Computed values

HSEsol run on Mg2NF (space group No. 141) finished: theoretical Eg = 3.53 eV
HLE17 run on AlRu2Nb2 (space group No. 12) finished: theoretical Eg = 0.00 eV
LDA run on GaAlIn4As2Sb4 (space group No. 21) finished: theoretical Eg = 0.00 eV
HISS run on PtLi2H6 (space group No. 225), (111) surface, 15.3 Å slab finished: theoretical Eg = 4.65 eV
PBEsol+DMFT run on Fe2Nb2O7 (space group C2/m), (010) surface, 8.1 Å film finished: theoretical Eg = 1.91 eV
HSE06 run on MoTaSi (space group No. 46), (010) surface, 9.0 Å slab finished: theoretical Eg = 0.00 eV
HSE06 run on PdRbCsSe2 (space group No. 44), (010) surface, 11.4 Å slab finished: theoretical Eg = 1.12 eV
HSE12s run on YLaGeSe (space group No. 160), (11-20) surface, 8.4 Å slab (remark: doubtful: the gap is so narrow that the bands may be crossed or inverted) finished: theoretical Eg = 0.06 eV
PBEsol+D3 run on SbTeSe (space group P-1) finished: theoretical Eg = 0.00 eV
HSE06 run on SnNiLa3 (space group No. 194), (10-10) surface, 12.8 Å slab finished: theoretical Eg = 0.00 eV
PBEsol run on KVCl6 (space group F-43m) finished: theoretical Eg = 0.71 eV
r2SCAN run on SrHSBr (space group No. 186), (11-20) surface, 9.3 Å slab finished: theoretical Eg = 4.29 eV
r2SCAN run on Co3W (space group No. 59), (100) surface, 6.1 Å slab finished: theoretical Eg = 0.00 eV
PBEsol+DMFT run on Cu3NiCoPt (space group No. 8) finished: theoretical Eg = 0.00 eV
PBEsol run on In2GaAlO6 (space group P1) (remark: doubtful: it relaxed to a cell whose proportions differ from the given one's by over 8%) finished: theoretical Eg = 1.41 eV
HSE03 run on Au5Pd4 (space group No. 139), (100) surface, 17.0 Å slab finished: theoretical Eg = 0.00 eV